Calculations on the band of the skeletal bend at CH bonded to two C and Hf (the lower in wavenumber of 2 such; 2 modes per cell) at the reacting site after the step O-H* + Hf(MeCp)2Me(OMe) → O-Hf(MeCp)2(OMe)* + CH4 on α-cristobalite SiO2(101) with 4.9 single silanols per nm² (1.6 nm² cell) with DFT (PBEsol) (remark: such values missed their lab check in r2SCAN+rVV10; the product may have lower forms) yield an intensity-weighted ⟨ν̃_harm⟩ of 608 cm-1. With DFT (PBEsol), we obtain for the band of the rock of GeH2 bonded to two Si (one mode per cell) at the reacting site before the step H* + H* → H2(g) (with one atom from each of two neighbouring top atoms that aren't dimerised (GeH-H and GeH-H); each site atom also has an outer H) on H-terminated Si(001)-(2×1) (2.4 nm² supercell) (remark: less sure, as it couples to atoms that were held) a harmonic wavenumber of 348 cm-1.